a 4-atom Ag cluster on Si(100)-(2×1), with one H on each dimer atom, unreacted with the surface / PBEsol (remark: the same calculation in r2SCAN+rVV10 missed its lab check; rests on an intact structure that is metastable against reacting with the surface; the flat form isn't level) / energy of the heaped or upright form less the flat-lying form 0.33 eV
a 4-atom Ag cluster on bare α-Al2O3(0001), unreacted with the surface / r2SCAN+rVV10 (remark: this method missed its lab check; the flat form isn't level) / energy of the heaped or upright form less the flat-lying form 0.50 eV
Ta_6 on clean monoclinic HfO2(-111), unreacted with the surface / HSE06+D3(BJ)//r2SCAN+rVV10 (remark: the same calculation in r2SCAN+rVV10 missed its lab check; the flat form isn't level) / energy of the heaped or upright form less the flat-lying form -1.49 eV
a 4-atom Sn cluster on Cu(100), unreacted with the surface / PBEsol (remark: the same calculation in r2SCAN+rVV10 missed its lab check) / energy of the heaped or upright form less the flat-lying form 1.08 eV
Ir(111)-supported Ag5 cluster, unreacted with the surface / RPBE (remark: the same calculation in r2SCAN+rVV10 missed its lab check) / energy of the heaped or upright form less the flat-lying form 0.30 eV
Ta(110)-supported In5 cluster, unreacted with the surface / PBEsol (remark: the same calculation in r2SCAN+rVV10 missed its lab check) / energy of the heaped or upright form less the flat-lying form 0.69 eV
Rh4 cluster adsorbed on clean RuAl(110), unreacted with the surface / PBEsol (remark: the same calculation in r2SCAN+rVV10 missed its lab check; a larger cell may hold a lower, longer shape) / energy of the heaped or upright form less the flat-lying form 1.44 eV
Ir3 cluster adsorbed on clean GaN(10-10), unreacted with the surface / PBEsol (remark: the same calculation in r2SCAN+rVV10 missed its lab check) / energy of the heaped or upright form less the flat-lying form 1.17 eV
a 4-atom Ti cluster on graphene, unreacted with the surface / rev-vdW-DF2 (remark: the same calculation in r2SCAN+rVV10 missed its lab check) / energy of the heaped or upright form less the flat-lying form -0.54 eV
Co_3 supported on α-cristobalite SiO2(101) with Si-CH3 groups at a coverage of 4.9 nm⁻², unreacted with the surface / PBEsol (remark: the same calculation in r2SCAN+rVV10 missed its lab check; an atom lies within the surface; rests on an intact structure that is metastable against reacting with the surface; the flat form isn't level) / energy of the heaped or upright form less the flat-lying form 0.50 eV
supported Cu_3 cluster on a single layer of WS2, unreacted with the surface / rev-vdW-DF2 (remark: the same calculation in r2SCAN+rVV10 missed its lab check) / energy of the heaped or upright form less the flat-lying form -0.16 eV
a 6-atom Ag cluster on bare MgO(100), unreacted with the surface / r2SCAN+rVV10 (remark: this method missed its lab check) / energy of the heaped or upright form less the flat-lying form 0.04 eV
supported Ru_6 cluster on a single layer of WSe2, unreacted with the surface / HSE06+D3(BJ)//r2SCAN+rVV10 (remark: the same calculation in r2SCAN+rVV10 missed its lab check; the program warned about an electronic state; its magnetic state differs between methods) / energy of the heaped or upright form less the flat-lying form -2.18 eV
Ir4 cluster adsorbed on clean AlN(10-10), unreacted with the surface / r2SCAN+rVV10 (remark: this method missed its lab check; a larger cell may hold a lower, longer shape; the flat form isn't level) / energy of the heaped or upright form less the flat-lying form 0.63 eV
clean W-terminated WC(0001) surface with an adsorbed Pd_5 cluster, unreacted with the surface / RPBE (remark: the same calculation in r2SCAN+rVV10 missed its lab check; a larger cell may hold a lower, longer shape) / energy of the heaped or upright form less the flat-lying form 1.71 eV
a 4-atom Ir cluster on Ag(111), unreacted with the surface / r2SCAN+rVV10 (remark: this method missed its lab check) / energy of the heaped or upright form less the flat-lying form 1.54 eV
6-atom Pt cluster on TiN(111) terminated by a complete NH layer at the positions of the next N layer, unreacted with the surface / PBEsol (remark: the same calculation in r2SCAN+rVV10 missed its lab check; a lower flat form between the capping groups may have been missed; a larger cell may hold a lower, longer shape; an idealized termination) / energy of the heaped or upright form less the flat-lying form -1.08 eV
a 6-atom W cluster on bare ZrN(100), unreacted with the surface / r2SCAN+rVV10 (remark: this method missed its lab check; the program warned about an electronic state) / energy of the heaped or upright form less the flat-lying form -0.88 eV
a 4-atom Ag cluster on bare TiC(100), unreacted with the surface / r2SCAN+rVV10 (remark: this method missed its lab check) / energy of the heaped or upright form less the flat-lying form -0.06 eV
supported Rh_4 cluster on a single layer of MoS2, unreacted with the surface / PBEsol (remark: the same calculation in r2SCAN+rVV10 missed its lab check) / energy of the heaped or upright form less the flat-lying form 0.05 eV
6-atom W cluster on bare β-Si3N4(0001), unreacted with the surface / HSE06+D3(BJ)//r2SCAN+rVV10 (remark: the same calculation in r2SCAN+rVV10 missed its lab check; rests on an intact structure that is metastable against reacting with the surface; the program warned about an electronic state; the surface is metastable, as it has a lower form; the flat form isn't level) / energy of the heaped or upright form less the flat-lying form -0.65 eV
Mo_4 cluster on the bare CoSi2(111) surface, Si-Co-Si trilayer termination, unreacted with the surface / r2SCAN+rVV10 (remark: this method missed its lab check; the flat form isn't level) / energy of the heaped or upright form less the flat-lying form 0.61 eV
Mo(110)-supported Ta5 cluster, unreacted with the surface / PBEsol (remark: the same calculation in r2SCAN+rVV10 missed its lab check) / energy of the heaped or upright form less the flat-lying form 1.50 eV
a 3-atom W cluster on monolayer MoSe2, unreacted with the surface / rev-vdW-DF2 (remark: the same calculation in r2SCAN+rVV10 missed its lab check; rests on an intact structure that is metastable against reacting with the surface; the flat form isn't level) / energy of the heaped or upright form less the flat-lying form 0.08 eV